* InGaZnO₄ (amorphous, quench rate = 270 K/ps), Zn atom (neighbours O at 1.86, 2.02, 2.11 and 2.18 Å; H at 1.68 Å; nearest metal Zn at 2.71 Å; 1.68 Å from the defect) at interstitial H (charge 0; as H on metal; nearest metals Zn at 1.7 Å, Zn at 1.7 Å, Zn at 2.6 Å, Zn at 2.7 Å and Zn at 3.0 Å): HSE06 on r2SCAN geometries (remark: a learned potential made the glass; the isotropic part lacks core polarization; this form is never the stable one in HSE06) a_iso(⁶⁷Zn) -14.4 MHz, ⁶⁷Zn hyperfine principal value (smallest in magnitude) 0.8 MHz, intermediate-magnitude principal value of the ⁶⁷Zn hyperfine tensor -14.4 MHz, ⁶⁷Zn hyperfine coupling Azz (largest-magnitude principal value) -29.7 MHz